Simulation summary

Within GGA-PBEsol, Y4ScAu5 (space group P4/mmm) is found to have a wavenumber of the lowest-lying optical phonon at the Brillouin zone centre (negative if imaginary) of 34.05 cm-1.
Within GGA-PBEsol, Hf4NiSn (space group P4/mcc, No. 124) is found to have a wavenumber of the lowest-lying optical phonon at the Brillouin zone centre (negative if imaginary) of 54.84 cm-1.
Hf6Fe5Co (space group Immm, No. 71) was studied in GGA-PBEsol, where its wavenumber of the lowest-lying optical phonon at the Brillouin zone centre (negative if imaginary) equals 82.19 cm-1.
FePdNi3 (space group P-1, No. 2) was studied in PET-OMat-S (machine-learned potential), where its wavenumber of the lowest-lying optical phonon at the Brillouin zone centre (negative if imaginary) equals 116.7 cm-1.
Within PET-MAD-S 1.6 (machine-learned potential), TiPd4 (space group I4/m) is found to have a wavenumber of the lowest-lying optical phonon at the Brillouin zone centre (negative if imaginary) of 115.9 cm-1.
Within GGA-PBEsol, K2TlVSe4 (space group I-42m, No. 121) is found to have a wavenumber of the lowest-lying optical phonon at the Brillouin zone centre (negative if imaginary) of 42.27 cm-1.
MgLaNiAl (space group Cmc21, No. 36) was studied in SevenNet-l3i5 (machine-learned potential), where its wavenumber of the lowest-lying optical phonon at the Brillouin zone centre (negative if imaginary) equals 63.15 cm-1.
Within GGA-PBEsol, Mn2Pd6Ag (space group C2/m, No. 12) (remark: not the ground state) is found to have a wavenumber of the lowest-lying optical phonon at the Brillouin zone centre (negative if imaginary) of 73.21 cm-1.